Computed values

pentane-2,4-dionate on the Ir(100) surface, 1.19 nm² cell, acac: acetylacetonate by r2SCAN+rVV10//rev-vdW-DF2 (remark: not checked against measurements; at best metastable in rev-vdW-DF2; lies above a mixture of thinner and denser layers in rev-vdW-DF2) -> ΔE$_f$ per adsorbate at θ = 4.2 nm⁻² (ref. CH$_4$(g), H$_2$O(g), H$_2$(g)) 5.25 eV
an adlayer of OH on Rh(100), 1.16 nm² cell by rev-vdW-DF2 (remark: lies above a mixture of thinner and denser layers in rev-vdW-DF2) -> ΔE$_f$ per adsorbate at 5.2 nm^-2 vs. H$_2$O(g) and H$_2$(g), mean -0.50 eV, ΔE$_f$ per adsorbate at 8.6 nm^-2 vs. H$_2$O(g) and H$_2$(g), mean -0.38 eV